DFT results

At the r²SCAN level, CaLu2O4 (Fd-3m) shows a Lu 5d PDOS per atom integrated over occupied states of 1.2, a VBM-referenced center of mass of the occupied Lu 5d partial DOS of -2.29 eV, a Lu 4f PDOS per atom integrated over occupied states of 14, a VBM-referenced center of mass of the occupied Lu 4f partial DOS of -1.44 eV, an O 2p PDOS per atom integrated over occupied states of 5.1 and a VBM-referenced center of mass of the occupied O 2p partial DOS of -1.75 eV.